Computed values

NiHfAs2 (space group P4/nmm), (100) surface, 5.7 Å film | PBEsol+DMFT | largest lasting moment of a d shell in the paramagnet 0.096 μB | largest instantaneous moment of a d shell 1.019 μB | mass enhancement of the quasiparticles 1.166